CuInUSe₃ [Cmcm, no. 63]; r²SCAN+rVV10 shifted to the HSE06 gap; static index of refraction (electronic only) 2.98; electronic part of the relative permittivity (ε_el) 8.86; optical constant n at 589 nm 3.07; optical birefringence (λ → ∞) 0.202; optical anisotropy Δn (589 nm) 0.513; photon energy hν at the 1 per micron onset of direct absorption 1.72 eV